Calculated properties

Compound & Space group & System & Theory & Remark & Total magnetic moment per atom [μB per atom] & observed \\
\hline
PdCoFe₂ & P4/mmm & constrained to the Fe₂CoNi lattice & DFT (LDA) & doubtful & 1.59 & - \\
Sn₂Ag₃Co₃ & R3m & - & DFT-r2SCAN & - & 0.59 & - \\
Ni₃Pd₃CoMn & Pmm2 & - & DFT-PBE & - & 1.09 & - \\
MnO & R-3m & -2% uniaxial strain along [11-20] & DFT-PBEsol & - & 0.00 & - \\
RuRhCo8 & P3m1 & - & DFT-PBE & - & 1.29 & - \\
hcp Co & P63/mmc & - & DFT-r2SCAN & - & 1.73 & saturation moment per atom = 1.71 μB (hcp) \\
MnCdTe₂ & P3m1 & constrained to the CdZnTe₂ lattice & PW91 & - & 1.25 & - \\
EuPdCdCu & F-43m & - & LDA (VWN) & - & 1.70 & - \\
Al₂YTiO₆ & P4/mmm & - & r2SCAN+rVV10 & - & 0.10 & - \\
Ni₉Fe₂Mn & P4/mmm & under biaxial strain of +1% in the (001) plane, other dimensions fixed & WC & - & 1.21 & - \\
SnGaNiMn & F-43m & - & PW91 & - & 0.98 & - \\
CuBa₂B₆O₁₂ & R-3 & - & rev-vdW-DF2 & - & 0.05 & - \\
Mn3Co3GaGe & P4mm & +2% uniaxial strain along [001] & PW91 & - & 1.18 & - \\
Y2Fe3SiGe4 & C2/c & - & DFT-PBE & - & 0.00 & - \\
BaFe2P2I2 & Immm & spins alternating (110) planes & DFT-PBEsol & - & 0.00 & - \\
MnBr₂ (manganese bromide) & - & atomically thin sheet & DFT (LDA) & not the ground state & 1.67 & - \\